Simulation summary

We ran PBEsol on Au4HfPd4(001) in I4/mmm, #139 (d_slab = 7.8 Å) and found that its work function is 4.74 eV.
When a nanosheet of GeSe3Sn in P-31m, #162 (1L nanosheet) is calculated with HSE06, the work function is 5.35 eV.
When a nanosheet of SbSe in C2/m, #12 (3 monolayers) is calculated with TM, the work function is 4.73 eV.
When HfMn4P2(001) in P42/mnm, #136 (d_slab = 9.0 Å) is calculated with LDA, the work function is 4.69 eV.
We ran r²SCAN+SOC on ordered Ta0.5Nb0.5C(001) in I41/amd, #141 (d_slab = 6.7 Å) and found that its work function is 3.49 eV.
When FeTa2V(110) in Fm-3m, #225 (d_slab = 10.8 Å) is calculated with MS0, the work function is 4.56 eV.
When a (110) thin film of AlCoFe4 (approximately 8 Å thick, with Sn on the outermost Al sites) is calculated with HSE06 (remark: doubtful: the cells may be in different spin or electronic states, so their differences needn't come from the stated change), the work function is 4.52 eV.
When the (110) surface of Pt2PdCu3 in P4/mmm (5.8 Å film) is calculated with LDA, the work function is 5.51 eV.
When AgRh2Si(110) in P4/mmm, #123 (d_slab = 8.1 Å) is calculated with optB86b-vdW, the work function is 5.02 eV.
When AgMoZr6(100) in C2/m, #12 (d_slab = 4.7 Å) is calculated with r²SCAN+SOC, the work function is 3.82 eV.
We ran PBEsol on a (11-20) thin film of CsF6Pt (ca. 8 Å thick, in the ordered crystal's own setting, outermost F sites occupied by Br) and found that its work function is 6.19 eV.
We ran HSE06 on the (11-20) surface of PdNiIn3 in P-3m1 (8.9 Å film) and found that its work function is 4.35 eV.
We ran HSE12s on Ir2RhSc4(0001) in R-3m, #166 (d_slab = 14.6 Å) and found that its work function is 2.86 eV.
We ran PBEsol on the (010) surface of Pd2Sn in Pnma (8.7 Å film) and found that its work function is 4.71 eV.
We ran vdW-DF3-opt2 on CaGe2Zn3(100) in C2/m, #12 (d_slab = 14.4 Å) and found that its work function is 4.35 eV.
We ran optB88-vdW on CsCl-type AlOs(110) (d_slab = 10.6 Å) and found that its work function is 5.14 eV.
When Al2CuRu3(11-20) in P-3m1, #164 (d_slab = 8.4 Å) is calculated with HISS, the work function is 4.67 eV.
We ran PBEsol on In(11-20) in P63/m, #176 (d_slab = 8.8 Å) and found that its work function is 3.88 eV. In experiments on In (phase not stated), the work function is 4.12 eV (polycrystal or average over low-index faces).
We ran PBEsol on ordered Ta0.8Nb0.2(001) in I4/m, #87 (d_slab = 9.8 Å) and found that its work function is 3.81 eV.
When MoRh3Zn2(110) in P4/mmm, #123 (d_slab = 6.0 Å) is calculated with HSE06, the work function is 4.69 eV.
When HgPd(001) in P213, #198 (d_slab = 10.4 Å) is calculated with PBEsol, the work function is 4.73 eV.
When N2Ti2WZr(010) in Amm2, #38 (d_slab = 10.4 Å) is calculated with LDA, the work function is 3.12 eV.
We ran r2SCAN on B2 AlY(110) (d_slab = 15.1 Å) and found that its work function is 3.38 eV.
We ran HSE06 on MnRh4Ti5(101) in P4/mmm, #123 (d_slab = 5.8 Å) and found that its work function is 3.68 eV.
We ran PBEsol on Ni5Ta(100) in C2/m, #12 (d_slab = 3.8 Å) and found that its work function is 4.84 eV.
We ran HSE06 on a (10-10) thin film of AgCa2 (approximately 7 Å thick, with Sr on the outermost Ca sites) and found that its work function is 2.48 eV.
When Ta2W3(101) in P4/mmm, #123 (d_slab = 12.5 Å) is calculated with r2SCAN, the work function is 3.75 eV.
When CaInPdPt(110) in F-43m, #216 (d_slab = 7.1 Å) is calculated with HSE06, the work function is 3.36 eV.
We ran HSE06 on BiHfTi(100) in Pnma, #62 (d_slab = 10.9 Å) and found that its work function is 3.02 eV.
We ran optB86b-vdW on AlMnSi(100) in P4/nmm, #129 (d_slab = 9.5 Å) and found that its work function is 4.71 eV.
We ran PBEsol on a (11-20) thin film of CW2 (approximately 10 Å thick, with Nb on the outermost W sites) and found that its work function is 3.39 eV.
We ran r²SCAN+SOC on Mo2N4TiV(11-20) in P3m1, #156 (d_slab = 4.2 Å) and found that its work function is 3.77 eV.